According to r2SCAN+rVV10, Nb2KrF12 (space group P-1) has a ρ<sub>calc</sub> of 3.63 g/cc, an energy relative to competing phases of 17 meV per atom and an E<sub>coh</sub> of 4.31 eV atom⁻¹.
At the r2SCANh level, Ag<sub>3</sub>PdIn<sub>2</sub>(SO<sub>4</sub>)<sub>6</sub> (space group P-1) shows a ΔE<sub>f</sub> of -1.31 eV atom⁻¹.
At the B3LYP level, Li3GeBO5 (space group Pna21) shows a calculated band gap E<sub>g</sub> of 6.92 eV.
At the DFT-r2SCAN level, CuGaSi<sub>2</sub>P<sub>4</sub> (space group Pc) shows a ΔE<sub>f</sub> of -0.34 eV atom⁻¹.